Computed values

Ba(ClO<sub>4</sub>)<sub>2</sub>·3H<sub>2</sub>O(0001) (space group P6<sub>3</sub>/m), outermost layer O<sub>3</sub>H<sub>6</sub>, subsurface O, from the bulk band edges by HSE06 hybrid DFT → E<sub>vac</sub> − E<sub>CBM</sub> 0.9 eV
Ba2SrWO6 (space group I4/m), (101) surface, ending in half a plane of Sr over O, from the bulk band edges by r2SCAN meta-GGA → E<sub>vac</sub> − E<sub>CBM</sub> -0.1 eV
Si<sub>5</sub>O(PO<sub>4</sub>)<sub>6</sub> (silicon oxide phosphate) (space group R-3), (2-1-16) facet, outermost layer O (out of 3 O), subsurface 2 O, SiO, 2 O (out of 3 O) and O, from the bulk band edges by r2SCAN meta-GGA → E<sub>vac</sub> − E<sub>CBM</sub> 3.8 eV
CaGa<sub>2</sub>O<sub>4</sub> (calcium gallate) (space group Pna2<sub>1</sub>), (110) facet, outermost layer half a plane of O, subsurface 2 O and Ga, from the bulk band edges by HSE06 hybrid DFT → E<sub>vac</sub> − E<sub>CBM</sub> 2.9 eV